Computed values

- Hg3ZnCl4 (space group P-1): r²SCAN+D4 lattice energy 389.9 kJ/mol
- GdAuSn (space group Pnma): DFT (r2SCAN) formation energy -0.83 eV/atom
- Cs5Co2F12 (space group P4/m): r²SCAN+U volume 20.7 Å³/atom
- Au1 K1 O1 (space group Imma): hybrid DFT (HSE06) formation energy -0.79 eV/atom
- Cr2VO6 (space group P21): r²SCAN+U+rVV10 density 4.81 g/cm³, energy above competing phases 16 meV/atom, states at Fermi level 0.06 per eV per atom
- Br2 Cl3 Cs2 Pd1 (space group I4/mmm): hybrid DFT (HSE06) magnetic moment 0.00 μB/atom
- B1 Co1 Mn1 (space group Pbam): DFT (r2SCAN) formation energy -0.37 eV/atom
- HfTaNbO7 (space group P1): hybrid DFT (HSE06) computed least direct gap 3.87 eV
- Mo1 Na3 O4 (space group Pmn2$_1$): r²SCAN+U (remark: the magnetic order is undecided) largest atomic moment 0.44 μB, magnetisation 0.09 T, lead of parallel spins over the best other order 0.0 meV per magnetic atom
- As2 Ba1 Fe1 Pd1 (space group I4/mmm): DFT (r2SCAN) energy above competing phases -2 meV/atom, states at Fermi level 0.31 per eV per atom
- potassium digermanate (space group R3): DFT (r2SCAN) volume 18.1 Å³/atom
- Br2 C1 Gd2 (space group R$\bar{3}$m): r²SCAN+rVV10 largest atomic moment 6.95 μB, magnetisation 1.34 T, lead of parallel spins over the best other order 0.0 meV per magnetic atom
- Mo1 Ru1 Ti2 (space group Fm$\bar{3}$m): DFT (r2SCAN) density 8.12 g/cm³, energy above competing phases 76 meV/atom, cohesive energy 5.72 eV/atom, states at Fermi level 0.83 per eV per atom
- Rb2Se2 (space group P-62m): r²SCAN+rVV10 shear modulus 8 GPa, Young's modulus 20 GPa
- Th(PO4)F (space group Pnma): DFT (r2SCAN) magnetic moment 0.00 μB/atom
- diamminedichloronickel(II) (space group Cm): HSE06+D3 computed least direct gap 4.39 eV, density 2.29 g/cm³
- Y3Pd2 (space group R-3): DFT (r2SCAN) density 6.49 g/cm³, energy above competing phases 10 meV/atom, cohesive energy 4.84 eV/atom, states at Fermi level 1.04 per eV per atom
- ZrOSe (space group P4/nmm): r²SCAN+rVV10 computed band gap 1.53 eV
- vanadium(IV) oxyfluoride (space group I4$_1$): r²SCAN+U magnetic moment 0.25 μB/atom
- B2 Cu2 S5 Zn1 (space group C2): hybrid DFT (HSE06) magnetic moment 0.00 μB/atom
- triiron tetraoxide (space group Imma): r²SCAN+U formation energy -1.63 eV/atom [observed: Fe3O4 (Fd-3m): formation enthalpy -1118.4 kJ/mol]
- tetragonal BiCoO3 (space group P4mm): r²SCAN+U fit to orders, Monte Carlo Néel temperature by the fit to orders 354 K [observed: Néel temperature 470 K (tetragonal perovskite, neutron powder diffraction)]
- Br4 I1 Si2 (space group P$\bar{1}$): r²SCAN+D3 magnetic moment 0.00 μB/atom
- chalcopyrite CuAlS2 (space group I-42d): hybrid DFT (HSE06) computed least direct gap 3.14 eV [observed: band gap 3.35 eV (chalcopyrite)]